r2SCAN+rVV10 predicts that the reaction Ge-Se + H2O → Ge-OH + H-Se of one molecule with one Ge-Se bond in GeSe2 in non-crystalline form (mean of representative bonds, n = 3) (remark: barely checked against measurements; a learned potential made the glass; probably about 0.2 eV too low, to judge by coupled cluster on molecules; at some sites a higher saddle may lie on the way) has a barrier height ΔE‡ relative to the infinitely separated molecule and glass of 0.94 eV and an activation energy relative to the molecule's lowest-energy state next to the bond of 1.35 eV.
GGA-PBEsol predicts that the band of the rock of CH3 bonded to Si (mixed with the antisymmetric Si-C stretch of CH3 bonded to Si; the 2nd highest in wavenumber of 3 such; 2 modes per cell) at the reacting site after the step SiMe3(NMe2) → SiMe3* + NMe2* on bare buckled-dimer Ge(100)-p(2×2) surface (cell area 1.3 nm²) (remark: not checked against measurements; the product may have lower forms) has an out-of-plane IR intensity per cell of 1.1 km/mol.
r2SCAN molecular dynamics predicts that one impact of a neutral 15 eV Ar atom on chlorine-terminated Si0.5Ge0.5 (100) in the 2×1 reconstruction with singly capped dimer atoms (normal incidence, aimed at a point 0.1 Å from the middle of the widest gap between the top atoms, trajectory passing 1.85 Å from a Ge atom 1.2 Å below the top and 0.23 Å from a Ge atom 2.5 Å below the top, slab at 0 K, depth measured down from the host's highest atom, negative above it) (remark: one trajectory, not a mean) has a distance from the impinging particle to its closest neighbor after 245.1 fs of simulation time of 4.02 Å.
ωB97X-D3(BJ) gives the transition state of the gas-phase ligand exchange Co(Me-amd)2 + Al(CH3)3 → Co(Me-amd)(CH3) + Al(Me-amd)(CH3)2 (quartet path, step 1 of 2; Me-amd: N,N'-dimethylacetamidinate) a net unpaired spin population on the atoms from the first reactant of 2.92.
r²SCAN predicts that an O atom (bonded to 2 In and 2 Ga; 3.32 Å from the defect) at interstitial H (charge +1; as a hydroxyl; nearest metals Zn at 2.5 Å, Ga at 2.6 Å, In at 2.6 Å, Ga at 2.8 Å and Ga at 2.8 Å) in amorphous In-Ga-Zn-O (In:Ga:Zn = 1:4:1) (remark: such values missed their lab check; a learned potential made the glass; includes a lasting rearrangement of the glass) has a C_Q (e²qQ/h) of ¹⁷O of 1.27 MHz and an electric field gradient asymmetry parameter of 0.73.
rev-vdW-DF2 gives nitrogen diffusion from below toward the Mo(100) surface (N areal density 1.3 nm⁻², from the energetically preferred site 2.15–4.3 Å below the surface to that in the top 2.15 Å) (remark: this method missed its lab check) an overall electronic energy barrier (w/o ZPVE) of 0.96 eV, a ZPE correction to Ea of -0.02 eV and a frequency prefactor evaluated at 300 °C of 6.7e+12 s⁻¹.
HSE predicts that the Be–Ca complex (Be(Ga)–Ca(Ga)) in wurtzite GaN (space group P6_3mc) (total magnetization (μB): 0 for q = 0, 1 for q = -1) (remark: one vibration describes it poorly; from an extrapolated curve; such values missed their lab check) has a Huang-Rhys parameter for charge state 0, from the relaxed geometry of charge state -1 of 26 and a Huang-Rhys parameter for charge state -1, from the relaxed geometry of charge state 0 of 61.
HSE06 ΔSCF on r2SCAN+rVV10 geometries gives a C atom (in a molecule with no bond to the surface; bonded to 3 C and Ru; one of 2 alike) of intact adsorbed tricarbonyl(2,3-dimethylbutadiene)ruthenium on hydroxyl-covered (0001) face of alpha-Al2O3 bearing 15.3 bridged OH groups per square nanometre (surface coverage 0.73 nm⁻²) (remark: not checked against measurements) a core-level C 1s binding-energy shift (relative to C bonded to 3 C and Ru in gaseous Ru(dmbd)(CO)3) of -1.31 eV.